Computed values

TiMoSe₂Te₂ (No. 6), at 0.5 GPa
functional: PBE+D3(BJ)
maximum first-shell bond length around tellurium: 2.771 angstrom
volume change: -1.159 %

Sn₆SSe₃Te₂ (No. 12), (001) plane strained biaxially by +1.2%
functional: r²SCAN
maximum first-shell bond length around tellurium: 3.233 angstrom
strain perpendicular to the (001) plane: -0.992 %

Pb5Se2Te3 (C2/m), +1% biaxial strain in the (001) plane
functional: GGA-PBEsol
maximum first-shell bond length around tellurium: 3.268 angstrom
strain perpendicular to the (001) plane: -0.603 %

BiSbTe₃ (No. 11), (001) plane strained biaxially by -0.5%
functional: PBE+D3(BJ)
maximum first-shell bond length around tellurium: 3.223 angstrom

SnGe4Te5 (Cm), +2.4% biaxial strain in the (001) plane
functional: r²SCAN
maximum first-shell bond length around tellurium: 3.424 angstrom
strain perpendicular to the (001) plane: -2.794 %

W₂V₂S₅Te₃ (No. 8), (100) plane strained biaxially by -1.2%
functional: r²SCAN+D3(BJ)
maximum first-shell bond length around tellurium: 2.730 angstrom
strain perpendicular to the (100) plane: 0.718 %

In8SeSTe6 (Cmm2)
functional: r²SCAN
maximum first-shell bond length around tellurium: 2.834 angstrom

ordered W₀.₇₅Mo₀.₂₅Te₂ (No. 6), +2.25% uniaxial strain parallel to [001]
functional: PBE+D3(BJ)
maximum first-shell bond length around tellurium: 2.816 angstrom
mean ε_trans: -0.374 %

AgAlTe₂ (No. 6), +1.5% uniaxial strain parallel to [100]
functional: GGA-PBEsol
maximum first-shell bond length around tellurium: 2.843 angstrom
mean ε_trans: -0.599 %

Sn₄Ge₄Se₇Te (No. 6), +1% uniaxial strain parallel to [100]
functional: rVV10
maximum first-shell bond length around tellurium: 3.484 angstrom
mean ε_trans: -0.331 %

ordered GeSe₀.₅Te₀.₅, 2D form, uniaxially strained in-plane by +2%, normal to a shortest lattice vector, remaining dimensions unchanged
functional: r²SCAN+rVV10
remark: doubtful: two programs disagree under rev-vdW-DF2
maximum first-shell bond length around tellurium: 3.505 angstrom

Pt₂S₂SeTe (No. 12), -0.5% uniaxial strain parallel to [010]
functional: r²SCAN+D3(BJ)
maximum first-shell bond length around tellurium: 2.682 angstrom
mean ε_trans: 0.407 %

MgGeTe₃ (No. 6), (001) plane strained biaxially by +2.4%
functional: rev-vdW-DF2
maximum first-shell bond length around tellurium: 3.257 angstrom
strain perpendicular to the (001) plane: -1.956 %

Cd₂Zn₆S₆TeSe (No. 6), (100) plane strained biaxially by +2%
functional: GGA-PBEsol
maximum first-shell bond length around tellurium: 2.616 angstrom
strain perpendicular to the (100) plane: -1.683 %

In3Ga5TeSe7 (Cm), +0.8% biaxial strain in the (100) plane
functional: PBE+D3(BJ)
maximum first-shell bond length around tellurium: 2.799 angstrom
strain perpendicular to the (100) plane: -0.497 %

Zn4Se3Te (Cm), +2% uniaxial strain along [010]
functional: GGA-PBE
maximum first-shell bond length around tellurium: 2.653 angstrom
mean ε_trans: -0.565 %

SnTe (No. 63), -1.5% uniaxial strain parallel to [100]
functional: rev-vdW-DF2
maximum first-shell bond length around tellurium: 3.201 angstrom
mean ε_trans: 0.551 %

γ-TeO₂
functional: GGA-PBE
maximum first-shell bond length around tellurium: 2.220 angstrom

RuSTe (No. 8), (001) plane strained biaxially by -2%
functional: GGA-PBEsol
maximum first-shell bond length around tellurium: 2.855 angstrom
strain perpendicular to the (001) plane: 2.089 %

BeGeCTe (No. 24)
functional: r²SCAN
maximum first-shell bond length around tellurium: 2.593 angstrom

InGaSTe (Pmn21), -1.5% uniaxial strain along [100]
functional: GGA-PBEsol
maximum first-shell bond length around tellurium: 2.680 angstrom
mean ε_trans: 0.634 %

Sb2Te3 (Pnma), -1.2% uniaxial strain along [001]
functional: PBE+D3(BJ)
maximum first-shell bond length around tellurium: 3.255 angstrom
mean ε_trans: 0.507 %

Ge₂BiSbTe₅ (No. 8), (001) plane strained biaxially by +1.6%
functional: GGA-PBEsol
maximum first-shell bond length around tellurium: 3.252 angstrom
strain perpendicular to the (001) plane: -0.746 %

GeSc₂TeS₃ (No. 44), (001) plane strained biaxially by +3.6%
functional: LDA
maximum first-shell bond length around tellurium: 2.860 angstrom
strain perpendicular to the (001) plane: -1.422 %